Calculated properties

Formula & Symmetry & Case & Functional & Result \\
\hline
quaternary Heusler TiFeCoAl & - & - & r²SCAN & shear elastic modulus 149 GPa; Young's modulus E 361 GPa \\
FeSi3 & P21/m & (10-1) surface, no spin & r²SCAN & surface formation energy 1.59 J/m² \\
Ba2GaPSe2 & Pnma & - & r²SCAN & bulk modulus B 41 GPa \\
Se$_2$S & P2$_1$/c & - & r²SCAN & density 3.57 g/cc; ΔE vs. competing phases 40 meV/atom; energy of cohesion 2.63 eV atom⁻¹ \\
KLiMgSiS$_4$ & I$\bar{4}$ & - & r²SCAN+rVV10 & formation energy per atom -1.36 eV atom⁻¹ \\
NaTaSe2 & P63/mmc & temperature: 300 & r²SCAN+rVV10 & largest principal value of the r2SCAN BTE lattice thermal conductivity tensor at 300 K 11.37 W m⁻¹ K⁻¹; isotropic average of the lattice thermal conductivity tensor at 300 K without isotopic disorder (phonon Boltzmann equation, r2SCAN meta-GGA) 9.14 W m⁻¹ K⁻¹; four-phonon contribution to the total scattering rate of heat-carrying phonons at 300 K (BTE, r2SCAN) 6.2 %; mean free path above which phonons carry half of the heat at 300 K (Boltzmann transport, r²SCAN) 34.3 nm; lattice thermal conductivity κ$_a$ at 300 K from r2SCAN BTE calculations 11.37 W m⁻¹ K⁻¹; component of the lattice thermal conductivity tensor along b at 300 K (DFT-r2SCAN, BTE) 11.37 W m⁻¹ K⁻¹ \\
HfTa$_3$C$_4$(100) surface & Pm$\bar{3}$m & - & r²SCAN & surface formation energy 1.71 J/m² \\
Ba$_2$OSe & Pmmn & - & r²SCAN+rVV10 & ΔE vs. competing phases 25 meV/atom \\
TiVO$_3$ & R$\bar{3}$ & - & hybrid HSE06, at 300 K with vibrations & HSE06 volume at 300 K including vibrational effects 10.50 Å³ per atom \\
CrRuB$_8$ & Fdd2 & - & r²SCAN & bulk modulus B 278 GPa \\
Na$_5$Ge$_2$Se$_5$ & P$\bar{1}$ & - & r²SCAN+rVV10 & density 3.67 g/cc; ΔE vs. competing phases 22 meV/atom; energy of cohesion 3.24 eV atom⁻¹ \\
tetragonal VCu5AgBe3 & P4mm, no. 99 & - & r²SCAN & maximum local magnetic moment 1.04 μ_B; magnetic polarization J 0.00 T; abs(P(E$_F$)) 0.00 %; E(lowest non-FM order) − E(FM) -28 meV per magnetic atom \\